DFT results

| Crystal | System | Method | Remark | Result |
|---|---|---|---|---|
| heavily Sn-doped InN (P6₃mc) at a doping level of 4.5×10²⁰ cm⁻³ (1.39% of In replaced) | periodic array of neutral dopants, at the undoped r2SCAN lattice, no spin-orbit coupling | LAK on r2SCAN geometries | the same calculation in HSE06 missed its lab check | calculated band gap change of the undoped host at the same electron concentration in a jellium background -0.009 eV; blue shift of the absorption edge of the undoped host at the same electron concentration in jellium 1.274 eV; optical mass m$_{opt}$ with the donors replaced by host atoms and jellium at the same free-electron count 0.325 mₑ; Drude plasma frequency of the pristine host with the same electron concentration and a uniform compensating background 1.37 eV |
| 2H-MoSe2 (P63/mmc) with V on 4.17% of the Mo sites (6.7×10²⁰ cm⁻³) | bulk layered crystal, periodic array of neutral dopants, at the undoped r2SCAN+rVV10 lattice, no spin-orbit coupling | HSE06 on r2SCAN+rVV10 geometries | this method missed its lab check | calculated change in E$_g$ on adding as many holes to the undoped host in jellium -0.033 eV |
| Ca-substituted InP (F-43m, 3.12% Ca occupancy on the In site, 6.1×10²⁰ cm⁻³) | periodic array of neutral dopants, at the undoped r2SCAN+rVV10 lattice, no spin-orbit coupling | r2SCAN meta-GGA | the same calculation in HSE06 missed its lab check | calculated change in E$_g$ on adding as many holes to the undoped host in jellium 0.012 eV; optical band gap widening (undoped host, same hole concentration, jellium background) 0.336 eV; optical mass of the pristine host at the same hole density with compensating jellium 0.515 mₑ; unscreened ħω_p (undoped host, same hole concentration in jellium) 1.28 eV |
| ZnTe (F-43m) with P on 6.25% of the Te sites (1.1×10²¹ cm⁻³) | periodic array of neutral dopants, at the undoped r2SCAN+rVV10 lattice, no spin-orbit coupling | LAK on r2SCAN geometries | the same calculation in HSE06 missed its lab check | calculated change in E$_g$ on adding as many holes to the undoped host in jellium 0.005 eV; optical band gap widening (undoped host, same hole concentration, jellium background) 0.458 eV; optical mass of the pristine host at the same hole density with compensating jellium 0.552 mₑ; unscreened ħω_p (undoped host, same hole concentration in jellium) 1.67 eV |
| MgZnO2 (Pmc21) with Nb on 12.5% of the Mg sites (2.6×10²¹ cm⁻³) | ordered alloy, periodic array of neutral dopants, at the undoped r2SCAN lattice, no spin-orbit coupling | LAK on r2SCAN geometries | the same calculation in HSE06 missed its lab check | calculated band gap change of the undoped host at the same electron concentration in a jellium background -0.029 eV; blue shift of the absorption edge of the undoped host at the same electron concentration in jellium 1.556 eV; optical mass m$_{opt}$ with the donors replaced by host atoms and jellium at the same free-electron count 0.595 mₑ; Drude plasma frequency of the pristine host with the same electron concentration and a uniform compensating background 2.48 eV |
| cadmium-doped InAlP$_2$ (P-4m2) with [Cd_Al] = 1.4×10²¹ cm⁻³ (12.5% of that sublattice) | ordered alloy, periodic array of neutral dopants, at the undoped r2SCAN lattice, no spin-orbit coupling | r2SCAN meta-GGA | the same calculation in HSE06 missed its lab check | calculated change in E$_g$ on adding as many holes to the undoped host in jellium 0.054 eV; optical mass of the pristine host at the same hole density with compensating jellium 0.702 mₑ; unscreened ħω_p (undoped host, same hole concentration in jellium) 1.63 eV |
| C-substituted InSb (F-43m, 6.25% C occupancy on the Sb site, 9.0×10²⁰ cm⁻³) | periodic array of neutral dopants, at the undoped r2SCAN+rVV10 lattice, no spin-orbit coupling | HSE06 on r2SCAN geometries | this method missed its lab check | calculated change in E$_g$ on adding as many holes to the undoped host in jellium -0.018 eV; optical band gap widening (undoped host, same hole concentration, jellium background) 0.593 eV; optical mass of the pristine host at the same hole density with compensating jellium 0.394 mₑ; unscreened ħω_p (undoped host, same hole concentration in jellium) 1.78 eV |
| In2O3 (Ia-3) with F on 1.04% of the O sites (4.8×10²⁰ cm⁻³) | periodic array of neutral dopants, at the undoped r2SCAN lattice, no spin-orbit coupling | TASK on r2SCAN geometries | the same calculation in HSE06 missed its lab check | calculated band gap change of the undoped host at the same electron concentration in a jellium background -0.025 eV; blue shift of the absorption edge of the undoped host at the same electron concentration in jellium 0.746 eV; optical mass m$_{opt}$ with the donors replaced by host atoms and jellium at the same free-electron count 0.344 mₑ; Drude plasma frequency of the pristine host with the same electron concentration and a uniform compensating background 1.38 eV |
| Sn-substituted AlP (F-43m, 3.12% Sn occupancy on the Al site, 7.6×10²⁰ cm⁻³) | periodic array of neutral dopants, at the undoped r2SCAN lattice, no spin-orbit coupling | r2SCAN meta-GGA | the same calculation in HSE06 missed its lab check | calculated band gap change of the undoped host at the same electron concentration in a jellium background -0.011 eV; optical mass m$_{opt}$ with the donors replaced by host atoms and jellium at the same free-electron count 0.421 mₑ; Drude plasma frequency of the pristine host with the same electron concentration and a uniform compensating background 1.58 eV |
| S-substituted GaSb (F-43m, 3.12% S occupancy on the Sb site, 5.5×10²⁰ cm⁻³) | periodic array of neutral dopants, at the undoped r2SCAN+rVV10 lattice, no spin-orbit coupling | TASK on r2SCAN geometries | the same calculation in HSE06 missed its lab check | calculated band gap change of the undoped host at the same electron concentration in a jellium background -0.003 eV |
| Zn-doped InAlP$_2$ (P-4m2, 3.12% of In sites substituted, 3.4×10²⁰ cm⁻³) | ordered alloy, periodic array of neutral dopants, at the undoped r2SCAN lattice, no spin-orbit coupling | r2SCAN meta-GGA | the same calculation in HSE06 missed its lab check | calculated change in E$_g$ on adding as many holes to the undoped host in jellium 0.014 eV; optical mass of the pristine host at the same hole density with compensating jellium 0.590 mₑ; unscreened ħω_p (undoped host, same hole concentration in jellium) 0.892 eV |
| Se-substituted AlP (F-43m, 1.56% Se occupancy on the P site, 3.8×10²⁰ cm⁻³) | periodic array of neutral dopants, at the undoped r2SCAN lattice, no spin-orbit coupling | LAK on r2SCAN geometries | the same calculation in HSE06 missed its lab check | calculated band gap change of the undoped host at the same electron concentration in a jellium background -0.001 eV; optical mass m$_{opt}$ with the donors replaced by host atoms and jellium at the same free-electron count 0.419 mₑ; Drude plasma frequency of the pristine host with the same electron concentration and a uniform compensating background 1.12 eV |
| Sn-substituted GaAs (F-43m, 3.12% Sn occupancy on the As site, 6.9×10²⁰ cm⁻³) | periodic array of neutral dopants, at the undoped r2SCAN lattice, no spin-orbit coupling | HSE06 on r2SCAN geometries | this method missed its lab check | calculated change in E$_g$ on adding as many holes to the undoped host in jellium -0.017 eV; optical band gap widening (undoped host, same hole concentration, jellium background) 0.424 eV; optical mass of the pristine host at the same hole density with compensating jellium 0.401 mₑ; unscreened ħω_p (undoped host, same hole concentration in jellium) 1.54 eV |
| Zn-doped GaAlAs$_2$ (P-4m2, 6.25% of Al sites substituted, 6.8×10²⁰ cm⁻³) | ordered alloy, periodic array of neutral dopants, at the undoped r2SCAN lattice, no spin-orbit coupling | TASK on r2SCAN geometries | the same calculation in HSE06 missed its lab check | calculated change in E$_g$ on adding as many holes to the undoped host in jellium 0.015 eV; optical mass of the pristine host at the same hole density with compensating jellium 0.481 mₑ; unscreened ħω_p (undoped host, same hole concentration in jellium) 1.40 eV |
| anatase TiO2 (I41/amd) with Ta on 6.25% of the Ti sites (1.8×10²¹ cm⁻³) | periodic array of neutral dopants, at the undoped r2SCAN lattice, no spin-orbit coupling | r2SCAN meta-GGA | the same calculation in HSE06 missed its lab check | calculated band gap change of the undoped host at the same electron concentration in a jellium background 0.085 eV; optical mass m$_{opt}$ with the donors replaced by host atoms and jellium at the same free-electron count 1.11 mₑ; Drude plasma frequency of the pristine host with the same electron concentration and a uniform compensating background 1.51 eV |